First-principles data

At the r2SCAN meta-GGA level, the (10$\bar{1}$0) wurtzite magnesium telluride surface (4.0 Å film) (remark: doubtful: it includes the strain energy of another functional's geometry) shows a surface energy of 0.30 J/m^2.

According to DFT (PBEsol), the (001) surface of Ta4InTe4Se4 (F-43m) (16.5 Å film) has a surface energy of 0.27 J/m^2.

At the PET-MAD-S 1.6 (machine-learned potential) level, the (110) ordered K$_{0.5}$Rb$_{0.5}$Au surface (Fm$\bar{3}$m) (11.6 Å film) shows a surface energy of 0.23 J/m^2.

According to PET-OMAD-S (machine-learned potential), the (11$\bar{2}$0) ordered Ta$_{0.5}$Nb$_{0.5}$N surface (P$\bar{6}$m2) (6.0 Å film) has a surface energy of 2.53 J/m^2.

According to DFT-LDA, the (11-20) surface of ScNbCo2Sb2 (R3m) (6.3 Å film) has a surface energy of 2.07 J/m^2.

According to PBE+D3, the (100) Hg$_{2}$CdMg$_{2}$S$_{5}$ surface (I$\bar{4}$m2) (8.2 Å film) (remark: doubtful: the cells may differ in a second way, such as a distortion that only some of them made, so their differences needn't come from the stated change) has a surface energy of 0.62 J/m^2.

According to DFT-LDA, the (110) B1 yttrium mononitride surface (6.9 Å film) (remark: doubtful: it includes the strain energy of another functional's geometry) has a surface energy of 2.37 J/m^2.

According to r2SCAN meta-GGA, the (001) surface of CrSi (P213) (9.1 Å film) (remark: doubtful: it includes the strain energy of another functional's geometry) has a surface energy of 2.28 J/m^2.